DFT results

gas-phase conversion of Al(CH₃)₃ to Al(SiCl₃)(CH₃)₂ via silylation by Si₂Cl₆ with release of SiCl₃CH₃ by ωB97X-D3(BJ) -> ΔS_rxn at 298 K and 1 bar 15.9 J/(mol K), ΣZPE(products) − ΣZPE(reactants) 4.5 kJ mol⁻¹
the gas-phase ligand exchange SiH3N(CH3)2 + TiCl4 → SiH2ClN(CH3)2 + TiHCl3 by ωB97M-V//ωB97X-D3(BJ) (remark: not checked against measurements; the saddle lies below the separated products) -> Δ‡H at 298 K (singlet PES, referenced to separated reactants) 44.5 kJ mol⁻¹
Os₂Al₃ (space group #139), unsupported nanowire of diameter 1.18 nm with its axis along [110], made, 35 atoms per repeat, as Al21Os14, 300 K, current along the wire by r²SCAN (remark: not checked against measurements; partly reconstructed from the ideal cut; magnetic here, unlike the bulk, perhaps spuriously; its moments gain little, and may vanish with more k-points) -> ballistic conductance G with a rigid -0.2 eV shift of the Fermi level 5.67 G₀, ballistic conductance G with a rigid -0.1 eV shift of the Fermi level 4.67 G₀, ballistic conductance G with a rigid +0.1 eV shift of the Fermi level 4.36 G₀, ballistic conductance G with a rigid +0.2 eV shift of the Fermi level 5.37 G₀
amorphous Si3N4 with 4.3 NH2 and 4.3 NH per nm², band of the antisymmetric N-H stretch of weakly hydrogen-bonded NH2 bonded to Si (mixed with the symmetric N-H stretch of hydrogen-bonded NH2 bonded to Si; one mode per cell) at the reacting site before the step N-H* + HfCl4 → N-HfCl3* + HCl, 1.2 nm² cell by PBEsol (remark: one small patch, and a learned potential made the glass) -> average bond length for the stretching mode 1.029 angstrom
HF-induced splitting of Ge(OH)-OGeOH (GeO model cluster) at its Ge–O bond under aqueous conditions, 3 further explicit waters, etchant at 1 mol/L, associative path by PBE0-D3(BJ)/SMD//B3LYP-D4 (remark: this method missed its lab check; no saddle was found, so a constrained structure stands in for it) -> Gibbs energy change at 25 °C on going from the separated reactants to transition state 1 (Ge-F formation accompanied by 2 H transfers) 21.3 kJ mol⁻¹, Gibbs energy of the fourth transition state relative to the separated reactants (Ge-O forms and Ge-O breaks, 25 °C) -4.0 kJ/mol
gas-phase protolysis Ru(Me-amd)2(CO)2 + CH3OH → Ru(Me-amd)(CH3O)(CO)2 + HMe-amd, HMe-amd: N,N'-dimethylacetamidine, Me-amd: N,N'-dimethylacetamidinate by r2SCAN-D4//ωB97X-D3(BJ) (ωB97X-V for some structures) (remark: the same calculation in ωB97M-V missed its lab check on transition metals' reaction enthalpies) -> ΔH_rxn at 298 K 93.1 kJ mol⁻¹
Na at the coincidence interface of Cu(111) with β-Si3N4(0001), one solute atom per 0.50 nm², matched at 9:1 surface cells, rotated by 0°, Si3N4 strained by -0.3% and -0.3% by r²SCAN (remark: not checked against measurements; an idealized interface, with no sites tried inside the Si3N4) -> segregation energy at the preferred site with respect to the substitutional position in bulk Cu (negative = exothermic) -1.37 eV
interstitial H near the Si(001)/Si₂N₂O interface, 2.7 Å into the Si from interface 1, bonded to 1 N at charge +1, bonded to 1 Si at charge -1 by TASK (remark: one site in one model; its depth differs with its charge; the same calculation in HSE06 missed its lab check) -> ε(+1/-1) − E_VBM, Si 0.69 eV